With HSE06, we obtain for ZrTiPd [P4/mmm] (remark: doubtful: it includes the strain energy of another functional's geometry) a formation energy of -0.5 eV/atom.